formula	space group	system	functional	remark	result
silicon (Si)	-	complex of the F interstitial and the F interstitial	r²SCAN	-	transition level above valence band (+2/0) -0.25 eV
magnesium tin nitride (MgSnN2)	I-42d	native Sn interstitial	r2SCAN with HSE06 band edges	further charges may be stable	transition level above valence band (+1/0) 2.15 eV; transition level below conduction band (+1/0) 0.03 eV
Mg3Te2Se	Cc	F substituting for Te, site 4a at 0.39 0.08 0.14	HSE	further charges may be stable	transition level above valence band (+1/-1) 2.49 eV; transition level below conduction band (+1/-1) 0.71 eV
m-hafnium dioxide	-	complex of the N interstitial and Ta substituting for Hf	PBE0	Ta_Hf–N_i(-2) can rearrange into a lower defect; Ta_Hf–N_i can rearrange into a lower defect	transition level above valence band (0/-2) 3.87 eV; transition level above valence band (-2/-3) 5.69 eV
cubic yttrium(III) oxide	Ia-3	Zn substituting for Y	HSE	the host may rearrange around Zn_Y(+1)	transition level above valence band (+1/0) 0.82 eV; transition level below conduction band (+1/0) 4.84 eV
Bi3SbO7	P-1	Cl on O's site, site 2i at 0.47 0.38 0.18	HSE	-	transition level above valence band (+1/-1) 2.63 eV; transition level below conduction band (+1/-1) 0.90 eV
monoclinic gallium sesquisulfide	-	Ga-site vacancy, site 4a at 0.16 0.4 0.49	HSE	-	transition level above valence band (+2/+1) 0.28 eV; transition level below conduction band (+2/+1) 2.66 eV; transition level above valence band (+1/-1) 0.80 eV; transition level below conduction band (+1/-1) 2.14 eV; transition level above valence band (-1/-3) 1.54 eV; transition level below conduction band (-1/-3) 1.41 eV
silver metasilicate (Ag2SiO3)	P2_12_12_1	P substituting for Si	HSE	-	transition level above valence band (+1/0) 1.93 eV; transition level below conduction band (+1/0) 0.09 eV
Si2CN4	Aea2	Cr substituting for C	HSE	-	transition level above valence band (+2/+1) 0.12 eV; transition level below conduction band (+2/+1) 5.67 eV; transition level above valence band (+1/0) 1.64 eV; transition level below conduction band (+1/0) 4.15 eV; transition level above valence band (0/-1) 3.98 eV; transition level below conduction band (0/-1) 1.82 eV
alpha-quartz silicon dioxide	P3_221	complex of the H interstitial and B substituting for Si	HSE	B_Si–H_i(-2) is lower with its parts further apart; the host may rearrange around B_Si–H_i(-2)	transition level above valence band (0/-2) 6.87 eV; transition level below conduction band (0/-2) 0.91 eV
rutile titania	P4_2/mnm	Pt substituting for Ti	HSE	-	transition level above valence band (+2/+1) 0.39 eV; transition level below conduction band (+2/+1) 3.01 eV; transition level above valence band (+1/0) 0.61 eV; transition level below conduction band (+1/0) 2.80 eV; transition level above valence band (0/-1) 2.89 eV; transition level below conduction band (0/-1) 0.51 eV
ordered Ga0.125Al0.875N	Cm	Al-site vacancy, site 4b at 0.33 0.25 0.17	HSE	-	transition level above valence band (-2/-3) 2.89 eV; transition level below conduction band (-2/-3) 2.33 eV